Calculated properties

According to ωB97M-V//ωB97X-D3(BJ), the gas-phase oxidative addition Ir(Me-amd)(CO) + CH3OH → IrH(Me-amd)(CH3O)(CO) (Me-amd: N,N'-dimethylacetamidinate) (remark: this method missed its lab check on activation energies) has a ΔH‡(298 K) relative to separated reactants on the singlet surface of -42.7 kJ/mol.
According to r²SCAN-D4//ωB97X-D3(BJ), WCl6 + CH3C(O)OH → W(CH3C(O)O)Cl5 + HCl (protonolysis, gas phase) (remark: the same calculation in ωB97M-V missed its lab check on activation energies; part of the path wasn't followed, so the barrier may be higher) has a ΔH‡(298 K) relative to separated reactants on the singlet surface of 75.6 kJ/mol.
At the PBE0-D3(BJ)//ωB97X-D3(BJ) level, the gas-phase reaction Hf(CH3O)(MeCp)2(CH3) + cyclo[OSiH2OSiH2OSiH2] → Hf(OSiH2OSiH2OSiH2(cyclo[C(CH3)CHCHCHCH]))(CH3O)(MeCp)(CH3) (second reactant: a molecular model of a siloxane ring of three Si; surface modeled: silica) (remark: not checked against measurements; a far lower saddle may exist) shows a ΔH‡(298 K) relative to separated reactants on the singlet surface of 150.4 kJ/mol.
At the CCSD(T)//ωB97X-D3(BJ) level, the gas-phase protolysis Ru(NH2)F4 + NH3 → Ru(NH2)2F3 + HF (remark: the same calculation in ωB97M-V missed its lab check on activation energies; its basis overbinds saddles with such heavy atoms, so the barrier is probably too low) shows a ΔH‡ (298 K, doublet path, vs. separated reactants) of -47.1 kJ/mol.